First-principles data

| Compound | Space group | System | Functional | Remark | Result |
|---|---|---|---|---|---|
| TaAl | Pm-3m | - | DFT (LDA) | doubtful | average Fermi velocity 4.729 10⁵ m/s |
| B2 AlIr | Pm-3m | +1.5% biaxial strain in the (111) plane, other dimensions held | DFT (LDA) | doubtful | average Fermi velocity 3.966 10⁵ m/s |
| LiZrPt2 intermetallic | P4/mmm | on the lattice of LiNbPt2 | WC | doubtful | average Fermi velocity 5.855 10⁵ m/s |
| AgPd2Zn | Fm-3m | - | optB88-vdW | doubtful | average Fermi velocity 8.585 10⁵ m/s |
| Hf2GaC | R3m | at 8 GPa | DFT-PBEsol | - | average Fermi velocity 5.728 10⁵ m/s |
| AuNiIn2 intermetallic | P3m1 | - | DFT-PBEsol | doubtful | average Fermi velocity 5.436 10⁵ m/s |
| zinc rhodium telluride (ZnRhTe) | F-43m | +2.4% biaxial strain in the (110) plane | vdW-DF2 | - | average Fermi velocity 4.906 10⁵ m/s; ΔE vs. the undeformed cell 3.891 meV per atom; average of the two in-plane principal stresses (tension taken as positive) 1.189 GPa |
| InBi (indium monobismuthide) | P-6m2 | -1% uniaxial strain along [0001] | r²SCAN+D3(BJ) | - | average Fermi velocity 10.26 10⁵ m/s |
| hcp elemental magnesium | P6_3/mmc | +2% biaxial strain in the (0001) plane | DFT-PBEsol | - | average Fermi velocity 10.18 10⁵ m/s |
| FePt2Ni intermetallic | P4/mmm | -0.5% uniaxial strain along [100] | DFT-PBEsol | doubtful | average Fermi velocity 3.082 10⁵ m/s |
| AuSnBi intermetallic | I4mm | - | DFT (LDA) | doubtful | average Fermi velocity 8.566 10⁵ m/s |
| TiIr | Pm-3m | at 12 GPa | DFT-HSE06 | doubtful | average Fermi velocity 7.200 10⁵ m/s |